{"compound": "Ta-Fe-Co compound Ta₂Fe₃Co", "system": "(10-10) surface slab, thickness t ≈ 12 Å (ordered-cell indices), Ru substitution at the outermost Fe sites", "method": "r2SCAN meta-GGA", "electronic density of states near the Fermi level (within about 0.2 eV) [states/eV per atom]": 1.045, "spin polarisation in the vicinity of the Fermi level [%]": -10.01, "maximum atom-resolved spin moment [μB]": 2.549}
{"compound": "Sr2N2Cl", "space_group": "C2/c", "system": "neutral Cl-on-N antisite, 30-atom cell", "method": "HISS", "electronic density of states near the Fermi level (within about 0.4 eV) [states/eV per atom]": 0.111}
{"compound": "Sn5Ge3O8", "space_group": "Pmm2", "method": "rev-vdW-DF2", "calculated electronic band gap [eV]": 0.53}
{"compound": "W₂MnB₂ (tungsten manganese boride)", "space_group": "P4/mbm, tetragonal", "system": "point defect Fe(Mn), 1-in-6 replacement", "method": "DFT-LDA", "remark": "not the ground state", "electronic density of states near the Fermi level (within about 0.4 eV) [states/eV per atom]": 0.607, "spin polarisation in the vicinity of the Fermi level [%]": 13.46, "net spin magnetic moment per cell [μB]": 10.64, "maximum atom-resolved spin moment [μB]": 1.625}
{"compound": "Ag₂MnF₆ (silver manganese fluoride)", "space_group": "C2/m, monoclinic", "method": "TASK", "maximum atom-resolved spin moment [μB]": 3.173}
{"compound": "ZnO (zinc oxide)", "space_group": "P3m1, trigonal", "system": "point defect Ag(Zn) (site 6 of 6), doped with 16.7% silver", "method": "PBEsol+D3(BJ)", "net spin magnetic moment per cell [μB]": 1, "maximum atom-resolved spin moment [μB]": 0.352}
{"compound": "BaRuCoO5", "space_group": "C2/c", "system": "neutral Ba vacancy, 32-atom cell", "method": "B3LYP", "remark": "doubtful: the moment doesn't fit the electron count, so bands are partly filled on this k-mesh", "net spin magnetic moment per cell [μB]": 7, "maximum atom-resolved spin moment [μB]": 2.994}
{"compound": "Ni₃GeSi(11-20) surface", "space_group": "P-6m2, hexagonal", "system": "7.6 Å slab", "method": "HSE06 hybrid DFT", "electron work function [eV]": 4.89}
{"compound": "Cu-Al compound Cu₃Al₂", "space_group": "R-3m, rhombohedral", "system": "(10-11) slab, 9.3 Å slab", "method": "AM05", "remark": "doubtful", "electronic density of states near the Fermi level (within about 0.2 eV) [states/eV per atom]": 0.324}
{"compound": "Sr₄Sb₂O(100) surface", "space_group": "I4mm, tetragonal", "system": "9.9 Å slab", "method": "AM05", "ionization energy [eV]": 2.14}
{"compound": "Ru-Rh-Pt compound RuRh₂Pt", "space_group": "I4/mmm, tetragonal", "system": "(100) slab, 7.6 Å slab", "method": "optB86b-vdW", "electronic density of states near the Fermi level (within about 0.2 eV) [states/eV per atom]": 1.726}
{"compound": "SrGeN₂", "space_group": "I-42d, tetragonal", "method": "DFT (PBEsol)", "hole conductivity effective mass (directional harmonic mean) [m_0]": 0.848, "shear modulus (VRH average) [GPa]": 57.11, "VRH Young's modulus [GPa]": 147.4, "C11 [GPa]": 273.7, "C12 [GPa]": 77.81}
{"compound": "CrGa₂Sb₂ (chromium gallium antimonide)", "space_group": "Ibam, orthorhombic", "system": "(010) slab, 5.8 Å slab", "method": "r2SCAN meta-GGA", "remark": "doubtful", "spin polarisation in the vicinity of the Fermi level [%]": -57.19}
{"compound": "MnCo₃B₂ (manganese cobalt boride)", "space_group": "Fmm2, orthorhombic", "method": "DFT (PBEsol)", "average volume per atom [Å^3/atom]": 8.6}
{"compound": "SrPd₆Sb₄ (strontium palladium antimonide)", "space_group": "P-6m2, hexagonal", "system": "neutral point defect v(Pd) (11-fold site), supercell of 33 atoms", "method": "LAK", "electronic density of states near the Fermi level (within about 0.4 eV) [states/eV per atom]": 0.437}
{"compound": "Hf-Pd-In compound Hf₆PdIn₂", "space_group": "P-62m, hexagonal", "method": "BEEF-vdW", "electronic density of states near the Fermi level (within about 0.4 eV) [states/eV per atom]": 0.963}